Computed values

C3Ca3IrN3 in P6_3/m, #176
functional: r2SCAN meta-GGA
net magnetic moment: 0.00 μB per atom

SnWO4 in P2/c
functional: r2SCAN meta-GGA
net magnetic moment: 0.00 μB per atom

Ga6O9PtSi2 in Fm-3m, #225
functional: r2SCAN meta-GGA
net magnetic moment: 0.00 μB per atom

AlCoCu in P4mm, #99
functional: r2SCAN meta-GGA
net magnetic moment: 0.34 μB per atom

Ca2N4Th in C2/m, #12
functional: DFT (PBEsol)
net magnetic moment: 0.00 μB per atom

KBaNbO4 in I4mm
functional: r2SCAN meta-GGA
net magnetic moment: 0.00 μB per atom

As2Co2Rb in I4/mmm, #139
functional: r2SCAN meta-GGA
net magnetic moment: 0.00 μB per atom

Ag5Cd8Pd3 in Pm-3m, #221
functional: r2SCAN meta-GGA
net magnetic moment: 0.00 μB per atom

SnTaSe2 in P-6m2
functional: r2SCAN+rVV10
net magnetic moment: 0.00 μB per atom

UB6 in Pm-3m
functional: r2SCAN meta-GGA
net magnetic moment: 0.00 μB per atom

Ca3Pd in Cmcm, #63
functional: DFT (PBEsol)
net magnetic moment: 0.00 μB per atom

SrHgBi in P63mc
functional: HSE06 hybrid DFT
net magnetic moment: 0.00 μB per atom